Computed values

BaCu₂Si (101̄0) (P6₃/mmc, #194), film thickness 10.7 Å | MACE-MPA-0 (machine-learned potential) | γ_surf: 0.9 J/m²